First-principles data

Formula, Symmetry, Case, Theory, Formation energy [eV per atom]
Li2Ti2NbN5, C2/c, spin polarization neglected, r²SCAN, -1.40
LaMnAlO4, Pnma, -, r²SCAN+U, -3.13
MnFe5B3, I4/mcm, -, r²SCAN, 0.02
SrLa3SbSe4, P21/m, -, r²SCAN, -2.11